Simulation summary

A V_Al× center (site 1 of 5) in CuAl7 (P2/m) (32-atom supercell) was studied in DFT (PBE), where its DOS near EF (about ±0.4 eV) equals 0.382 states/eV per atom.
An As_Ge center (next to 2 Pb and 2 Si) in PbSi2Ge3 (Imm2) (3.7% As doping) was studied in r2SCAN meta-GGA, where its DOS near EF (about ±0.4 eV) equals 0.100 states/eV per atom.
Within DFT (PBE), a neutral Nb-on-Al antisite (site 2 of 5) in Ti2NbAl5 (Pmm2) (under -3% of biaxial strain in the (100) plane ({100} on the underlying tetragonal axes), 32-atom cell) is found to have a DOS near EF (about ±0.4 eV) of 0.588 states/eV per atom.
A V_Ge× center (next to 1 C) in Ge3C (P3m1) (36-atom supercell) was studied in GFN1-xTB (tight binding), where its DOS near EF (about ±0.4 eV) equals 0.125 states/eV per atom.
Within optB88-vdW, a N_i× center in ordered Zr0.5Ti0.5N (R-3m) (28-atom supercell) is found to have a DOS near EF (about ±0.4 eV) of 0.350 states/eV per atom.
Within vdW-DF-cx, a neutral C interstitial in YCBr (C2/m) (24-atom cell) is found to have a DOS near EF (about ±0.4 eV) of 0.148 states/eV per atom.
Within r2SCAN meta-GGA, a Co_Fe center in marcasite iron ditelluride (12.5% Co doping) is found to have a DOS near EF (about ±0.4 eV) of 0.473 states/eV per atom.
Within DFT (PBEsol), Cu2NiTi3S8 (R-3m) is found to have a DOS near EF (about ±0.4 eV) of 0.474 states/eV per atom and a maximum spin magnetic moment on a single atom of 0.001 μ_B.
Within DFT (PBE), Hf substituting for Nb (site 1 of 2) in Ta2Nb2AsP3 (C2) (25% Hf) (remark: doubtful) is found to have a DOS near EF (about ±0.4 eV) of 0.315 states/eV per atom.
Within optB88-vdW, a V_Si× center (site 4 of 8) in Si8C7Ge (Pm) (32-atom supercell) is found to have a DOS near EF (about ±0.4 eV) of 0.131 states/eV per atom.
Within r2SCAN+rVV10, a Fe_Cr center in WCr2P3 (P-6m2) (substitution level 1/8) (remark: doubtful) is found to have a DOS near EF (about ±0.4 eV) of 0.445 states/eV per atom, a spin polarization near the Fermi level of -13.03 %, a M_tot per cell of 3.257 μ_B and a maximum spin magnetic moment on a single atom of 1.810 μ_B.
A V_W× center in NbW2MoS8 (P-6m2) (36-atom supercell) was studied in PBE+D3(BJ), where its DOS near EF (about ±0.4 eV) equals 0.241 states/eV per atom.
A Ga_Al center in RuPtAl2 (Fm-3m) (25% Ga doping) was studied in LAK, where its DOS near EF (about ±0.4 eV) equals 0.318 states/eV per atom.
A Ge_Pd× center in Pt3PdGe2Si2 (Pm) (32-atom supercell) was studied in optB88-vdW, where its DOS near EF (about ±0.4 eV) equals 0.307 states/eV per atom.
Within DFT (PBEsol), a neutral Pt vacancy in L11 PtPd (R-3m) (32-atom cell) (remark: doubtful) is found to have a DOS near EF (about ±0.4 eV) of 1.533 states/eV per atom.
Within r2SCAN meta-GGA, Ni3Cu3Al2 (P-4m2) is found to have a DOS near EF (about ±0.4 eV) of 0.358 states/eV per atom.
MoRuCoPtSi8 (P2/m) was studied in DFT-LDA, where its DOS near EF (about ±0.4 eV) equals 0.402 states/eV per atom.
A Sn_Al center (next to 2 Ag and 10 Al) in AgAl5 (C2/m) (substitution level 1/30) was studied in DFT (PBEsol), where its DOS near EF (about ±0.4 eV) equals 0.367 states/eV per atom.
A Ca_Y center (next to 12 Y) in LaY2 (P-6m2) (25% Ca doping) was studied in revPBE, where its DOS near EF (about ±0.4 eV) equals 1.685 states/eV per atom.
CdMn2S4 (Fd-3m) was studied in DFT (PBEsol) (remark: not the ground state), where its DOS near EF (about ±0.4 eV) equals 0.555 states/eV per atom, its spin polarization near the Fermi level equals 50.85 % and its maximum spin magnetic moment on a single atom equals 3.622 μ_B.
Within SCAN, TiTaC2 (P2/m) is found to have a DOS near EF (about ±0.4 eV) of 0.271 states/eV per atom.
Co2IrNiSi4 (Pm) was studied in DFT (PBEsol), where its DOS near EF (about ±0.4 eV) equals 0.394 states/eV per atom.
Within DFT (PBEsol), a Ba_i× center in BaPbNb2O6 (Fm-3m) (30-atom supercell) is found to have a DOS near EF (about ±0.4 eV) of 0.333 states/eV per atom.
A Si_i× center in Ti2CoNiSi8 (Cmmm) (24-atom supercell) was studied in DFT (PBE), where its DOS near EF (about ±0.4 eV) equals 0.329 states/eV per atom.
Ni3Si (R-3m) (under +1.2% of biaxial strain in the (111) plane) was studied in r2SCAN meta-GGA (remark: doubtful), where its DOS near EF (about ±0.4 eV) equals 0.479 states/eV per atom.
TaNbO4 (Pmmm) was studied in DFT-LDA, where its DOS near EF (about ±0.4 eV) equals 0.428 states/eV per atom.
A V_N× center in Ti2CN (R-3m) (28-atom supercell) was studied in DFT (PBEsol), where its DOS near EF (about ±0.4 eV) equals 0.294 states/eV per atom.
A Mg_Cu center in CuAlSiSe4 (C2) (substitution level 1/6) was studied in DFT (PBEsol) (remark: doubtful), where its DOS near EF (about ±0.4 eV) equals 0.254 states/eV per atom.
PtCuAl4 (I422) was studied in RPBE, where its DOS near EF (about ±0.4 eV) equals 0.360 states/eV per atom.
SrHfRu2Ge2 (Pmn21) was studied in DFT (PBE), where its DOS near EF (about ±0.4 eV) equals 0.599 states/eV per atom.
Within r2SCAN meta-GGA, Br substituting for Te (site 2 of 4) in TaW3Se4Te4 (P3m1) (1 in 12) is found to have a DOS near EF (about ±0.4 eV) of 0.357 states/eV per atom.
Co substituting for Pt in Pt (Fm-3m) (1 in 27) was studied in DFT (PBEsol), where its DOS near EF (about ±0.4 eV) equals 1.453 states/eV per atom, its spin polarization near the Fermi level equals -8.58 %, its M_tot per cell equals 3.718 μ_B and its maximum spin magnetic moment on a single atom equals 2.107 μ_B.